{"formula": "Ba2Pb3O8", "sg": "C2/m", "case": "(100) surface", "xc": "DFT (r2SCAN)", "surface energy γ [J/m2]": 0.61}
{"formula": "Pb2GeTa4O13", "sg": "P21", "case": "(011) surface", "xc": "DFT (r2SCAN)", "surface energy γ [J/m2]": 0.91}
{"formula": "Hf2Nb5Tc", "sg": "Pmm2", "case": "(112) slab", "xc": "DFT (r2SCAN)", "surface energy γ [J/m2]": 2.22}
{"formula": "YGa2", "sg": "P6/mmm", "case": "(10-11) slab", "xc": "DFT (r2SCAN)", "surface energy γ [J/m2]": 1.12}
{"formula": "BaMg4SnBi2", "sg": "R-3m", "case": "(10-17) surface", "xc": "DFT (r2SCAN)", "surface energy γ [J/m2]": 0.53}
{"formula": "LaYIn2Bi4", "sg": "Pm", "case": "(11-2) surface", "xc": "r2SCAN+rVV10", "surface energy γ [J/m2]": 0.68}
{"formula": "Bi3Te4", "sg": "R-3m", "case": "(0001) slab", "xc": "r2SCAN+rVV10", "surface energy γ [J/m2]": 0.17}
{"formula": "YZrRu", "sg": "Pnma", "case": "(102) surface", "xc": "DFT (PBEsol)", "surface energy γ [J/m2]": 1.48}
{"formula": "K5InS4", "sg": "Pbca", "case": "(100) slab", "xc": "r2SCAN+rVV10", "remark": "perhaps lowered by a distortion", "surface energy γ [J/m2]": 0.33}
{"formula": "In5SbTe4", "sg": "I4/mmm", "case": "(110) slab", "xc": "r2SCAN+rVV10", "surface energy γ [J/m2]": 0.39}
{"formula": "Cs2Si2Te2Se3", "sg": "P2_13", "case": "(110) slab", "xc": "r2SCAN+rVV10", "surface energy γ [J/m2]": 0.20}
{"formula": "ZnSb2", "sg": "I4_1/amd", "case": "(001) slab", "xc": "DFT (r2SCAN)", "surface energy γ [J/m2]": 0.44}